Calculated properties

Compound & Symmetry & System & Method & Remark & Result & experiment \\
\hline
MnFe5 & P2/m & - & DFT (PBEsol) & - & density of states N(E) averaged over approximately EF ± 0.4 eV 1.122 states/eV per atom; spin polarisation in the vicinity of the Fermi level 45.20 %; highest spin moment of any atom 2.153 μ_B & - \\
Ga4Al2N4SbP & Cm & -1.5% biaxial strain in the (100) plane & SOGGA & - & density of states N(E) averaged over approximately EF ± 0.4 eV 0.157 states/eV per atom; strain energy 6.087 meV/atom; mean in-plane stress (negative in compression) -4.561 GPa & - \\
CuAl2-type iron distannide & - & - & hybrid DFT (HSE06) & not the ground state & density of states N(E) averaged over approximately EF ± 0.4 eV 0.370 states/eV per atom; spin polarisation in the vicinity of the Fermi level 0.24 %; highest spin moment of any atom 2.952 μ_B & ordered moment 1.6 μB (tetragonal, for Fe, neutron diffraction) \\
PdCuZn2 & Pmmn & - & r2SCAN+SOC & - & density of states N(E) averaged over approximately EF ± 0.4 eV 0.298 states/eV per atom & - \\
Sc2AgF8 & C2/m & - & DFT (r2SCAN) & - & density of states N(E) averaged over approximately EF ± 0.4 eV 0.209 states/eV per atom & - \\
Nb2Co2NiAl & P2/m & - & DFT (LDA) & - & density of states N(E) averaged over approximately EF ± 0.4 eV 0.889 states/eV per atom & - \\
SrCaAl4Pt2Pb2 & Amm2 & - & DFT (PBEsol) & - & density of states N(E) averaged over approximately EF ± 0.4 eV 0.347 states/eV per atom; G_VRH 31.49 GPa; isotropic Young's modulus in the Voigt–Reuss–Hill (VRH) scheme 82.61 GPa; frequency of the highest optical mode at Γ in the computed cell 352.9 cm-1; ΔE_mix vs. I4mm SrAl2PtPb and I4mm CaAl2PtPb 4.200 meV/atom; ν (Hill average) 0.311 & - \\
Hg3PtSn8 & Pm-3m & on the lattice of Zn3PtSn8 & hybrid DFT (HSE06) & doubtful & density of states N(E) averaged over approximately EF ± 0.4 eV 0.450 states/eV per atom & - \\